Simulation summary

substitutional B on the Si site at the C54-TiSi2(311)/Si(111) interface (areal density 1.3 × 10¹⁴ cm⁻²) was studied in HSE06 (remark: another sort of site lies lower; a nearly equal site gives another shift; the contact is strongly strained; a lone dopant may differ; an idealized interface; the same calculation in r2SCAN failed its lab check), where its energy relative to the main interface site (in place of Si, in the interior of Si) equals 0.94 eV, its energy relative to the main interface site (in place of Si, in the third atomic layer of Si) equals 0.18 eV, its energy relative to the main interface site (in place of Si, in the second atomic layer of Si) equals 0.09 eV, its energy relative to the main interface site (in place of Si, in the first atomic layer of Si) equals 0.00 eV and its energy relative to the main interface site (in place of Si, in the interior of C54-TiSi2) equals 1.90 eV.

orthorhombic MoO3(100) deposited on trigonal HfSe2(0001) was studied in r²SCAN+rVV10 with HSE06 band edges, where its valence offset (film less substrate) equals -2.94 eV and its conduction offset (film less substrate) equals -0.73 eV.